Computed values

At the r²SCAN level, silicon carbide [P3m1, no. 156] (applied [112̄0]–[0001] shear of +1.5%) shows an onset of strong absorption (10 per μm) of 5.091 eV, a reflectance at 589 nm of 20.36 %, a refractive index at 589 nm of 2.644, an extinction coefficient at 589 nm of 0.000, a refractive index at 193 nm of 3.896 and an extinction coefficient at 193 nm of 1.174. When unstrained SiC (wurtzite, P63mc) is measured, the refractive index is 2.648 (at 589.5 nm).